First-principles data

MgZn3Se4 (P-43m) by LDA -> electron effective mass 0.11 m0
ZrMo2S8 (P-3m1) by r²SCAN -> electron effective mass 0.71 m0
cobalt metaphosphate (P-31m) by optPBE-vdW (remark: not the ground state) -> electron effective mass 3.80 m0
potassium hexabromostannate (I4/m) by PBEsol -> electron effective mass 0.43 m0